In-Ga-Zn oxide (amorphous, 1:4:1 metal atomic ratio), Zn atom (neighbours O at 1.95, 1.97, 2.05 and 2.09 Å; nearest metal Ga at 3.21 Å; 3.27 Å from the defect) at an O vacancy (charge +1; the missing O was bonded to 3 Ga; nearest metals Ga at 1.8 Å, Ga at 2.4 Å, Ga at 2.8 Å, Ga at 2.9 Å and Ga at 3.1 Å) | r2SCAN meta-GGA (remark: not checked against measurements; a learned potential made the glass; the isotropic part lacks core polarization; this form is never the stable one in HSE06) | isotropic ⁶⁷Zn hyperfine coupling: 1.3 MHz | principal ⁶⁷Zn hyperfine value (smallest in size): 0.0 MHz | principal ⁶⁷Zn hyperfine value (middle in size): 1.4 MHz | principal ⁶⁷Zn hyperfine value (largest in size): 2.6 MHz
Zr at the Σ9 symmetric tilt grain boundary with [1-10] tilt axis and (221) habit plane in fcc Cu, most compressed Cu substitutional site, solute coverage 1/0.77 nm⁻² | r2SCAN meta-GGA (remark: this method missed its lab check) | segregation energy from a substitutional site in bulk Cu (negative if bound): -0.03 eV
the reactant complex of the gas-phase ligand exchange WOF4 + Zn(C2H5)2 → WO(C2H5)F3 + Zn(C2H5)F, singlet | PBE0-D3(BJ)//ωB97X-D3(BJ) (remark: not checked against measurements) | enthalpy at 298 K relative to the separated reactants: -23.6 kJ/mol
AlZr3N in Cmcm, relaxed using the r2SCAN functional, a the shortest axis and b the longest | DFT (PBEsol) | ballistic conductance per area (across the (001) plane): 0.432 ×10¹⁵ S/m² | ballistic conductance per area (across the (100) plane): 0.700 ×10¹⁵ S/m² | ballistic conductance per area (across the (010) plane): 0.238 ×10¹⁵ S/m² | ballistic conductance per area (across the (110) plane): 0.677 ×10¹⁵ S/m² | ballistic conductance per area (across the (101) plane): 0.675 ×10¹⁵ S/m² | ballistic conductance per area (across the (011) plane): 0.385 ×10¹⁵ S/m²
c-BN, S replacing N (S_N), in the q = +1 charge state | r2SCAN meta-GGA | displacement of S from the lattice site: 0.00 Å
bare W(110), reaction Hf(NEtMe)4 → C12H31HfN4* + H* (by C-H scission; Hf(NEtMe)4 = tetrakis(ethylmethylamido)hafnium) at a full inhibitor layer of 3-hexyne (bound by hexyne → C6H9* + ½ H2; 3.4 per nm²), 1.48 nm² cell | rev-vdW-DF2//r²SCAN+rVV10 (remark: not checked against measurements) | transition-state energy (relative to the separated reactants): 1.47 eV | activation barrier (from the adsorbed state): 2.19 eV | shift of the transition-state energy by the inhibitor (inhibited less uninhibited surface, each at its best site): 4.29 eV | reaction energy (from the separated reactants to the adsorbed products): 0.74 eV
clean a-HfO2 slab, surface O atom (bonded to 4 Hf; 2.2 Å below the surface's top heavy atom) | r²SCAN ΔSCF on r²SCAN+rVV10 geometries (remark: its lab check passed, but had no case like this; one small patch, and a learned potential made the glass) | core-level O 1s binding energy (from the vacuum level, calibrated to one measured line): 536.06 eV | core-level O 1s binding-energy shift (relative to the substrate's own line): 0.45 eV | initial-state part of the O 1s shift (relative to the substrate's own line): 0.42 eV | final-state (screening) part of the O 1s shift (relative to the substrate's own line): 0.03 eV
clean Si(001)-2x1 with its in-plane lattice constant changed by −1.5%, reaction AsH3(g) → AsH2* + H* (dissociative adsorption) at the two atoms of one dimer (bare Si and bare Si), 2.29 nm² surface cell | transition-state theory on RPBE//r²SCAN+rVV10 (remark: r2SCAN+rVV10 missed its lab check on barriers) | log10 of the rate constant of crossing the barrier in s⁻¹ (from the adsorbed state, 800 °C): 10.4 | log10 of the rate constant of crossing the barrier in s⁻¹ (from the adsorbed state, 1000 °C): 10.8
gas-phase ion-pair formation e⁻ + SiEt(OMe) → SiEt⁺ + OCH3⁻ + e⁻ | r²SCAN-D4//ωB97X-D3(BJ) (remark: not checked against measurements) | thermochemical threshold energy at 0 K: 9.92 eV
gas-phase reaction Si(CH3)3(OCH3) + SiF(OSiH3)3 → SiF(CH3)3 + Si(OCH3)(OSiH3)3, second reactant: a molecular model of a fluoride; surface modeled: silica | ωB97M-V//ωB97X-D3(BJ) (remark: not checked against measurements) | reaction enthalpy at 298 K: -12.9 kJ/mol | Gibbs energy of reaction at 100 °C and 1 bar: -14.6 kJ/mol | Gibbs energy of reaction at 200 °C and 1 bar: -14.7 kJ/mol | Gibbs energy of reaction at 300 °C and 1 bar: -14.7 kJ/mol | Gibbs energy of reaction at 400 °C and 1 bar: -14.6 kJ/mol
freestanding ZrO2 membrane with (001) faces and 8 cation layers, derived from the monoclinic P21/c polymorph, 2 O per face in a 27 Å² surface unit cell, each replaced with 2 F | r²SCAN+rVV10 (remark: not checked against measurements) | surface stress along the cell's 5.13 Å edge (positive if tensile): 0.13 N/m | surface stress perpendicular to the cell's 5.13 Å edge (positive if tensile): -1.03 N/m | magnitude of the shear surface stress along the cell's 5.13 Å edge: 1.35 N/m
the reaction CH3N* → CH3* + N* on Ni/Si-terminated NiSi(111) | harmonic transition-state theory on rev-vdW-DF2 (remark: this method missed its lab check on barriers) | log10 of the forward rate constant in s⁻¹ (200 °C): -8.7 | log10 of the forward rate constant in s⁻¹ (300 °C): -4.8 | log10 of the forward rate constant in s⁻¹ (400 °C): -2.1 | log10 of the backward rate constant in s⁻¹ (300 °C, per site at unit coverages): -9.6
Ir(111) with a quarter monolayer of O adsorbed at fcc hollows in a (2×2) pattern, C atom (bonded to 3 H and S) of intact adsorbed MeSH, adsorbate coverage of 0.98 per nm² | r²SCAN ΔSCF on r²SCAN+rVV10 geometries (remark: not checked against measurements) | core-level C 1s binding-energy shift (relative to C bonded to 3 H and S in gaseous MeSH, after adding the adsorbate-free surface's work function): -1.14 eV | initial-state part of the C 1s shift (relative to C bonded to 3 H and S in gaseous MeSH, after adding the adsorbate-free surface's work function): 1.37 eV | final-state (screening) part of the C 1s shift (relative to C bonded to 3 H and S in gaseous MeSH, after adding the adsorbate-free surface's work function): -2.51 eV
scandium and tantalum co-doped HfO2, monoclinic P21/c polymorph, 3.12% and 3.12% of cation sites respectively, stress-free, Hf30ScTaO64 SQS supercell, one configuration | r2SCAN meta-GGA (remark: not checked against measurements) | calculated band gap (counting any defect levels): 4.10 eV
TiO2 (rutile), P42/mnm symmetry, under stress-free conditions | HSE06 on r²SCAN+rVV10 geometries (remark: not checked against measurements) | calculated band gap: 3.40 eV
HN(CH3)2(ads) → N(CH3)2(ads) + H(ads) on the Ru(0001) surface | harmonic transition-state theory on RPBE//rev-vdW-DF2 | log10 of the forward rate constant in s⁻¹ (200 °C): 3.2 | log10 of the forward rate constant in s⁻¹ (300 °C): 5.0 | log10 of the forward rate constant in s⁻¹ (400 °C): 6.3 | log10 of the backward rate constant in s⁻¹ (300 °C, per site at unit coverages): 4.2 | log10 of the reaction probability per collision from the gas (300 °C): -8.8
GaEt3 adsorbed on TiN(111), with a full layer of NH in the places of the next N, molecular adsorption, coverage 1.08 nm⁻² | vdW-DF2 (remark: not checked against measurements; an idealized termination) | adsorption energy (negative if bound): -0.75 eV
gas-phase dissociative electron attachment e⁻ + SiH2(OMe) → SiH2⁻ + OCH3 | PBE0-D3(BJ)//ωB97X-D3(BJ) (remark: not checked against measurements) | thermochemical threshold energy at 0 K: 2.47 eV
one F atom replacing one O atom in amorphous In-Ga-Zn oxide (In:Ga:Zn atomic ratio 4:2:3), O site, d(In–O) = 2.07, 2.10, 2.17 Å in the defect-free cell | HSE06 hybrid DFT (remark: a learned potential made the glass; not checked against measurements; one site in one model) | reaction energy of filling the O vacancy (negative if favourable) (from ½F2, charge 0 when empty and +1 when filled, Fermi level at the conduction band minimum): -4.24 eV | reaction energy of filling the O vacancy (negative if favourable) (from ½F2, charge +2 when empty and +1 when filled, Fermi level at the conduction band minimum): -4.07 eV
clean Si(001)-2x1, one subsurface Ga just under the site, reaction SiH3CH3(g) → SiH2CH3* + H* (dissociative adsorption) at the two atoms of one dimer (bare Si and bare Si), 2.36 nm² surface cell | r²SCAN+rVV10 (remark: this method missed its lab check on barriers) | activation barrier (from the adsorbed state): 0.34 eV | transition-state energy (relative to the separated reactants): -0.25 eV | reverse barrier: 2.06 eV | overall barrier (largest rise from any state to a later one): 0.34 eV
MoO2Br2(ads) → MoO2Br(ads) + Br(ads) on the Mo(111) surface | rev-vdW-DF2 (remark: this method puts whole depositions too far uphill) | reaction energy (each species adsorbed separately): -0.59 eV
O in place of one Si atom in the top plane of the Si-terminated Mo3Si(110) surface, O relaxes off the site | rev-vdW-DF2 (remark: this method missed its lab check on pure metals) | substitution energy (O taken from gaseous H2O minus H2, Si returned to solid Si): 1.35 eV | segregation energy (from the like site 3.2 Å deep, negative if this site is favored): -2.43 eV
cyclo[CH2CHCHCHCHCH] adsorbed on Si-terminated C49-TiSi2(021) (axes a < c < b) | rev-vdW-DF2 (remark: this method missed its lab check; the surface itself rearranges) | formation energy (against CH4(g) and H2(g)): 5.55 eV
CH3C(O)CHC(CH2)O* dissociation to CH3C(O)CHCCH2* + O* on Si-terminated PtSi(011) (cell axes ordered b < a < c) | harmonic transition-state theory on rev-vdW-DF2 (remark: this method missed its lab check on barriers; the surface itself rearranges) | log10 of the backward rate constant in s⁻¹ (300 °C, per site at unit coverages): 3.1